DFT results

Within r²SCAN, La$_{2}$NiIr$_{3}$ [R$\bar{3}$m] is found to have an elastic constant C$_{11}$ of 261 GPa, an elastic constant C$_{12}$ of 130 GPa, an elastic constant C$_{13}$ of 118 GPa, an elastic constant C$_{33}$ of 250 GPa, an elastic constant C$_{44}$ of 43.7 GPa and an elastic constant C$_{14}$ of 9.6 GPa.